Q: What does r2SCAN give for a Ga atom (bonded to 4 O; 2.91 Å from the defect) at interstitial H (charge -1; as a hydroxyl; nearest metals In at 2.5 Å, Ga at 2.6 Å, Ga at 2.7 Å, In at 2.8 Å and Ga at 2.9 Å) in amorphous InGaZnO4 (remark: not checked against measurements; a learned potential made the glass; metals trap two of the electrons, and in HSE06 such forms are almost never as stable as charge +1; without the cell's charged background, about 0.2 eV higher per unit of positive charge; with the core hole its sign may differ)?
A: The initial-state Ga 1s binding energy relative to the average for gallium in the defect-free film is -0.18 eV and the initial-state gallium 1s core-electron binding energy minus that of the same atom without the defect is -0.25 eV.